compound  symmetry  theory  remark  result
GaAl2As3  P3m1  DFT-PBEsol  without LO-TO splitting  highest optical phonon frequency at Γ 369 cm^-1
blue gold (AuIn2)  -  MS2  -  D(E) averaged from about 0.2 eV below to about 0.2 eV above EF 0.327 states/eV per atom; mean carrier speed at the Fermi energy 11.97 10⁵ m/s